Computed values

According to LAK ΔSCF on r2SCAN geometries, a Ga atom (neighbours O at 1.79, 1.83 and 1.89 Å; H at 1.58 Å; nearest metal Zn at 2.90 Å; 1.58 Å from the defect) at interstitial H (charge -1; as H on metal; nearest metals Ga at 1.6 Å, Zn at 2.0 Å, Ga at 2.7 Å, Ga at 2.8 Å and Zn at 3.0 Å) in a-InGaZnO4 (cooling rate 3 K/ps) (remark: not checked against measurements; a learned potential made the glass; usually not the lowest form at this charge; without the cell's charged background, about 0.2 eV higher per unit of positive charge) has a Ga 2p core-level binding energy shift relative to the Ga average in the defect-free film of -0.22 eV.